Relaxed structures from a DFT study of the aqueous cleavage of the Ti-N bond of Ti(OH)3-NHTi(OH)3 (a cluster model of the oxidised surface of a nitride of Ti) by acetic acid; 3 further explicit waters

They can include metastable forms and fragments. Learned potentials proposed many of the starting structures.

An intermediate (2 C, 17 H, 1 N, 11 O and 2 Ti atoms, singlet), relaxed in B3LYP-D4 in a continuum of water:
33
pbc="F F F"
O 1.47 1.134 3.441
Ti 0.506 0.273 2.086
O 1.065 -1.295 2.066
O -0.501 2.615 1.969
N 1.638 0.941 0.426
Ti 1.363 0.125 -1.51
O 2.739 0.372 -2.386
O 2.023 -1.622 -0.378
O 0.198 1.545 -2.009
O 0.278 -1.27 -2.478
C -0.723 -2.001 -2.122
C -1.214 -2.983 -3.157
O -1.267 -1.927 -1.002
O -1.766 2.276 -0.431
O -1.159 -0.019 0.809
O -1.167 0.094 3.542
H 2.143 0.639 3.933
H -1.133 -0.753 0.127
H 0.203 3.281 1.952
H 2.619 0.798 0.688
H 1.524 1.956 0.352
H 1.675 -1.657 0.558
H 0.517 2.209 -2.639
H -2.585 2.512 -0.89
H -2.07 -3.56 -2.787
H -1.497 -2.436 -4.07
H -0.392 -3.664 -3.428
H -1.074 2.079 -1.129
H 1.866 -2.494 -0.773
H -0.984 2.721 1.119
H -1.543 0.775 0.355
H -1.85 -0.557 3.31
H -0.901 -0.108 4.454

The products' complex (2 C, 17 H, 1 N, 11 O and 2 Ti atoms, singlet), relaxed in B3LYP-D4 in a continuum of water:
33
pbc="F F F"
O -0.446 0.846 -1.031
Ti 1.381 0.543 -2.187
O 3.163 0.383 -2.661
O 0.775 1.487 -3.64
N 1.761 2.507 -1.199
Ti -1.005 -2.204 0.955
O 0.678 -1.106 -2.536
O -1.686 -3.707 1.029
O -1.418 -1.583 -0.84
O -0.737 0.601 1.704
C -1.925 0.3 1.951
C -2.911 1.31 2.475
O -2.369 -0.897 1.754
O 2.068 -0.135 -0.23
O 0.878 -2.261 0.654
O -0.361 -2.239 3.105
H -0.964 -0.012 -1.027
H 3.521 0.928 -3.379
H 1.044 2.384 -3.891
H 2.465 3.049 -1.708
H -0.071 -1.479 -2.008
H 3.027 -0.256 -0.173
H -2.257 -1.853 -1.241
H 2.109 2.39 -0.244
H -3.417 0.912 3.367
H -2.417 2.261 2.712
H -3.684 1.479 1.708
H 1.643 -0.988 0.112
H 0.922 3.089 -1.143
H -0.364 1.031 -0.071
H 1.368 -3.095 0.605
H -1.075 -2.117 3.751
H 0.306 -1.57 3.329

The reactants' complex (2 C, 17 H, 1 N, 11 O and 2 Ti atoms, singlet), relaxed in B3LYP-D4 in a continuum of water:
33
pbc="F F F"
O 1.357 -1.542 1.433
Ti 1.766 -0.816 -0.197
O 0.742 0.711 -0.029
O 3.511 -0.254 0.064
N 0.143 -1.807 -1.175
Ti -1.408 -0.405 -1.508
O -2.612 -1.237 -2.258
O -0.392 0.363 -2.933
O -1.917 -0.837 0.556
O -2.105 2.535 1.339
C -1.454 2.022 2.293
C -1.351 2.773 3.602
O -0.863 0.896 2.21
O 2.795 -2.725 -0.815
O -2.246 1.427 -0.951
O 2.06 -0.229 -2.294
H 0.463 -1.569 1.809
H 0.225 0.841 0.8
H 4.279 -0.433 -0.499
H -0.169 -2.593 -0.598
H -1.759 -1.73 0.899
H -0.66 0.181 -3.847
H -1.529 -0.191 1.226
H 0.412 -2.218 -2.074
H -0.29 2.981 3.814
H -1.913 3.715 3.578
H -1.725 2.135 4.418
H 3.724 -2.66 -1.087
H 2.376 -3.336 -1.442
H -3.154 1.588 -1.25
H -2.166 1.83 -0.003
H 1.178 0.071 -2.678
H 2.677 0.511 -2.401

A reactant or product on its own (7 H, 1 N, 6 O and 2 Ti atoms, singlet), relaxed in B3LYP-D4 in a continuum of water:
16
pbc="F F F"
O 1.887 -0.572 2.527
Ti 1.1 -0.951 1.121
O 2.047 -0.337 -0.413
O 0.686 -2.75 1.004
N -0.71 0.123 1.05
Ti -1.303 0.875 -0.776
O -2.628 0.043 -1.27
O -1.658 2.667 -0.621
O 0.249 0.492 -2.024
H -1.437 -0.49 1.437
H 2.854 0.195 -0.334
H 0.841 -3.39 1.715
H -0.625 0.906 1.71
H 0.131 -0.064 -2.812
H -2.516 3.082 -0.799
H 1.083 0.168 -1.516
